First-principles data

We ran HSE06 on orthorhombic magnesium iridium oxide (MgIrO₄) (Pnc2) and found that its calculated band-gap energy is 0.64 eV. When tetragonal zinc iron aluminum telluride (Zn₃Fe₂Al₄Te₁₂) (I4̄2m) is calculated with HSE06+D3, the net spin moment is 0.00 μ_B/atom. We ran r2SCAN on monoclinic yttrium molybdenum aluminum carbide (YMoAlC) (C2/m) and found that its mass density is 5.73 g cm⁻³, its signed distance to the hull of all other phases (positive above) is 49 meV per atom, its E_coh is 5.66 eV/atom and its electronic density of states at the Fermi level N(E_F) is 0.45 per eV per atom. We ran r2SCAN on hexagonal molybdenum technetium phosphide (MoTcP₂) (P6̄m2) and found that its signed distance to the hull of all other phases (positive above) is 40 meV per atom and its electronic density of states at the Fermi level N(E_F) is 0.42 per eV per atom. When orthorhombic rubidium copper vanadium oxide (Rb₂CuVO₄) (Cmc2₁) is calculated with r2SCAN, the mass density is 4.20 g cm⁻³, the signed distance to the hull of all other phases (positive above) is 60 meV per atom and the E_coh is 4.71 eV/atom. When triclinic magnesium tungsten molybdenum selenide (MgWMo₂Se₆) (P1̄) is calculated with r2SCAN+rVV10, the maximum magnetic moment on an individual atom is 0.51 μB, the magnetization is 0.00 T and the lowest energy among non-FM spin configurations, referenced to FM is -3 meV per magnetic atom. When tetragonal Cs-Au-Sn compound Cs₉Au₇Sn₂ (P4̄2m) is calculated with HSE06, the calculated minimum vertical gap between the valence and conduction bands is 0.98 eV and the calculated energy gap including spin-orbit interaction is 0.35 eV. When tetragonal magnesium vanadium oxide (Mg₅VO₆) (P4/mmm) is calculated with r2SCAN+U, the shear modulus is 130 GPa and the elastic modulus is 311 GPa. When tetragonal protactinium iridium boride (PaIr₃B₂) (P4/mmm) is calculated with r2SCAN, the average volume per atom is 15.1 Å³ per atom. We ran derived from the RPA on the spins' coupling (on r2SCAN+U's orbitals) on monoclinic FeCN₃H₆S₂ (C2/c) and found that its E_FM − E_AFM for the lowest antiparallel configuration (RPA) is 559 meV per magnetic atom. We ran r2SCAN on tetragonal Zn₂Ni₄VTiSb₄ (P4̄2m) and found that its average volume per atom is 17.0 Å³ per atom. When trigonal Mn₃Na₂SiO₆ (P31m) is calculated with HSE06, the average volume per atom is 13.0 Å³ per atom.